Simulation summary

According to r2SCAN meta-GGA, an In atom (neighbours O at 2.14, 2.14, 2.19, 2.31 and 2.38 Å; H at 1.81 Å; nearest metal Zn at 3.17 Å; 1.81 Å from the defect) at interstitial H (charge -1; as H on metal; nearest metals In at 1.8 Å, In at 2.0 Å, In at 3.3 Å, Zn at 3.4 Å and Ga at 3.4 Å) in a-InGaZnO4 at a low density of 5.53 g/cm³ (remark: not checked against measurements; a learned potential made the glass; usually not the lowest form at this charge; without the cell's charged background, about 0.2 eV higher per unit of positive charge; with the core hole its sign may differ) has an In 1s XPS binding energy shift (initial-state approximation) referenced to the mean of all In sites in the defect-free film of 0.00 eV and an initial-state In 1s core-level shift (CLS) from the same atom's binding energy in the pristine structure of -0.33 eV. At the r2SCAN meta-GGA level, an In atom (bonded to 7 O; 3.97 Å from the defect) at an O vacancy holding one H (charge +1; as H on metal; the missing O was bonded to 3 In; nearest metals In at 1.6 Å, In at 2.2 Å, In at 2.4 Å, In at 3.1 Å and In at 3.8 Å) in In2O3 in the amorphous phase (remark: not checked against measurements; a learned potential made the glass; includes a lasting rearrangement of the glass; without the cell's charged background, about 0.2 eV higher per unit of positive charge; with the core hole its sign may differ) shows an In 1s XPS binding energy shift (initial-state approximation) referenced to the mean of all In sites in the defect-free film of 0.26 eV and an initial-state In 1s core-level shift (CLS) from the same atom's binding energy in the pristine structure of 0.07 eV. At the r2SCAN meta-GGA level, an In atom (with a share of the trapped electrons; neighbours O at 2.14, 2.17, 2.19 and 2.46 Å; nearest metal Zn at 2.54 Å; 1.52 Å from the defect) at an O vacancy (charge 0; the missing O was bonded to 1 In and 3 Zn; nearest metals In at 1.5 Å, Zn at 1.5 Å, Zn at 2.4 Å, Zn at 2.9 Å and In at 3.5 Å) in amorphous In-Ga-Zn oxide (In:Ga:Zn = 5:1:6) (remark: not checked against measurements; a learned potential made the glass; it may ionize in a larger cell; with the core hole its sign may differ) shows an In 1s XPS binding energy shift (initial-state approximation) referenced to the mean of all In sites in the defect-free film of 0.05 eV and an initial-state In 1s core-level shift (CLS) from the same atom's binding energy in the pristine structure of 0.46 eV. According to r2SCAN meta-GGA, an In atom (bonded to 5 O; 3.83 Å from the defect) at an O vacancy holding one H (charge +1; as H on metal; the missing O was bonded to 1 In and 2 Ga; nearest metals Ga at 1.7 Å, In at 2.2 Å, Ga at 2.8 Å, In at 3.4 Å and Ga at 3.6 Å) in amorphous oxide of In and Ga in the atomic ratio 1:1 (remark: not checked against measurements; a learned potential made the glass; includes a lasting rearrangement of the glass; without the cell's charged background, about 0.2 eV higher per unit of positive charge; with the core hole its sign may differ) has an In 1s XPS binding energy shift (initial-state approximation) referenced to the mean of all In sites in the defect-free film of 0.20 eV and an initial-state In 1s core-level shift (CLS) from the same atom's binding energy in the pristine structure of -0.13 eV.